DFT results

Formula & System & Functional & Remark & log₁₀ of the uptake-rate ratio of TaN(100) to HfO$_{2}$ at 150 °C & log₁₀ of the uptake-rate ratio of TaN(100) to HfO$_{2}$ at 250 °C & log₁₀ of the uptake-rate ratio of TaN(100) to HfO$_{2}$ at 350 °C \\
\hline
bare cubic TaN(100), distorted versus amorphous HfO2 with 6.7 OH per nm² & initial uptake of tetrakis(dimethylamido)hafnium with no inhibitor, precursor gas at 10 Pa & transition-state theory on r2SCAN+rVV10 (no better than guessing on published processes) & this method missed its lab check on sticking probabilities; first steps on ideal surfaces, not a film's selectivity; one patch of a glass that a learned potential made; this approach missed its lab check on selectivity; uptake on TaN(100) may be too high & 0.0 & 0.0 & 0.0 \\